First-principles data

Compound, Space group, Functional, Volume-normalized absorption cross section of a small nanosphere in water (400–700 nm) [μm²/μm³], Volume-normalized absorption cross section of a small nanosphere in water (700–1350 nm) [μm²/μm³]
Zr4CON2, P2/m, DFT (r2SCAN), 42, 2.8